When Au on Si's site next to interstitial O in diamond cubic Si (Fd-3m) (charge 0, spin 1/2, about Cs symmetry, nucleus: Si with 4 Si at 2.33 to 2.36 Å, 4.72 Å from the atom with the most spin, mean of 2 alike) is calculated with HSE06 hybrid DFT, the spin-up minus spin-down electron count in the atom's Voronoi cell is 0.016 electrons, the Ns↑ − Ns↓ in the atom's PAW sphere is 0.001 electrons and the PAW-sphere p spin population of the atom is 0.007 electrons.